When MoCl5 adsorbed on a full inhibitor layer of 3-hexyne (bound by hexyne → C6H9* + ½ H2; 3.4 per nm²), less one molecule per cell, on pristine W(110) (in-plane cell area 1.48 nm²) is calculated with rev-vdW-DF2//r2SCAN+rVV10 (remark: not checked against measurements), the adsorption energy for molecular (undissociated) adsorption, negative if favourable is -4.35 eV.
We ran r2SCAN+rVV10 on tetrakis(tert-butoxo)hafnium adsorbed on a full inhibitor layer of aniline (bound by aniline + OH* → C6H6N* + H2O; 4.2 per nm²), less one molecule per cell, on amorphous HfO2 with 6.7 OH per nm² (1.19 nm² cell) (remark: not checked against measurements; crowded by its periodic images; one patch of a glass that a learned potential made) and found that its adsorption energy for molecular (undissociated) adsorption, negative if favourable is -1.16 eV.
When HfCl4 adsorbed on (101) surface of α-cristobalite SiO$_2$ with 4.9 single Si-OH groups per nm² (in-plane cell area 1.63 nm²) is calculated with r2SCAN+rVV10 (remark: not checked against measurements), the adsorption energy for molecular (undissociated) adsorption, negative if favourable is -1.19 eV.
We ran optB88-vdW//r2SCAN+rVV10 on RuO4 adsorbed on a full inhibitor layer of benzotriazole (bound by benzotriazole → C6H4N3* + ½ H2; 5.0 per nm²), less one molecule per cell, on bare TiN(100) (1.78 nm² cell) (remark: not checked against measurements; it binds more strongly between the inhibitors; the adsorbed precursor is ionized, so this holds only at about one per cell) and found that its adsorption energy for molecular (undissociated) adsorption, negative if favourable is -0.71 eV.
We ran r2SCAN+rVV10 on MoO2Cl2 adsorbed on a full inhibitor layer of isopropanol (bound by iPrOH + OH* → C3H7O* + H2O; 3.6 per nm²), less one molecule per cell, on amorphous Al$_2$O$_3$ with 7.2 OH per 100 Å² of surface (in-plane cell area 1.11 nm²) (remark: not checked against measurements; one patch of a glass that a learned potential made; the slab has a lower form) and found that its adsorption energy for molecular (undissociated) adsorption, negative if favourable is -1.26 eV.
When MoCl5 adsorbed on a full inhibitor layer of (dimethylamino)trimethylsilane (bound by SiMe3(NMe2) + H* → SiC3H9* + C2H7N; 2.0 per nm²) on β-Si3N4(0001) with 6.0 OH and 6.0 NH per nm² (1.50 nm² cell) is calculated with HSE06-D3(BJ)//r2SCAN+rVV10 (remark: not checked against measurements; the slab has a lower form), the adsorption energy for molecular (undissociated) adsorption, negative if favourable is -0.58 eV.
When tricarbonyl(trimethylenemethane)ruthenium adsorbed on a full inhibitor layer of pivalic acid (bound by tBuCOOH → C5H9O2* + ½ H2; 3.8 per nm²) on pristine Ru(0001) (in-plane cell area 1.57 nm²) is calculated with r2SCAN+rVV10 (remark: not checked against measurements), the adsorption energy for molecular (undissociated) adsorption, negative if favourable is -0.62 eV.
We ran RPBE//r2SCAN+rVV10 on MoO2Cl2 adsorbed on bare Ir(111) (1.02 nm² cell) (remark: not checked against measurements; the adsorbed molecule has a nearly broken bond) and found that its adsorption energy for molecular (undissociated) adsorption, negative if favourable is -0.08 eV.
We ran RPBE//r2SCAN+rVV10 on MoCl5 adsorbed on bare TiC(100) (1.21 nm² cell) (remark: not checked against measurements) and found that its adsorption energy for molecular (undissociated) adsorption, negative if favourable is -2.07 eV.
When tetrakis(dimethylamido)zirconium adsorbed on Cu$_2$O(100) with 5.6 bridging OH/nm² (model of native copper oxide) (in-plane cell area 1.43 nm²) is calculated with HSE06-D3(BJ)//r2SCAN+rVV10 (remark: not checked against measurements; includes a rearrangement of the surface), the adsorption energy for molecular (undissociated) adsorption, negative if favourable is -1.54 eV.
We ran rev-vdW-DF2//r2SCAN+rVV10 on bis(tert-butylimido)bis(dimethylamido)molybdenum adsorbed on a full inhibitor layer of ethanol (bound by EtOH → C2H5O* + ½ H2; 5.9 per nm²), less one molecule per cell, on bare Mo(110) (1.54 nm² cell) (remark: not checked against measurements; the reference layer relaxed to a lower form) and found that its adsorption energy for molecular (undissociated) adsorption, negative if favourable is -0.65 eV.
We ran rev-vdW-DF2//r2SCAN+rVV10 on MoF6 adsorbed on a-Si$_2$N$_2$O with NH$_2$, OH and NH surface densities of 1.7, 3.4 and 3.4 nm⁻² (in-plane cell area 1.18 nm²) (remark: not checked against measurements; includes a surface proton's move; one patch of a glass that a learned potential made; the slab has a lower form) and found that its adsorption energy for molecular (undissociated) adsorption, negative if favourable is -1.00 eV.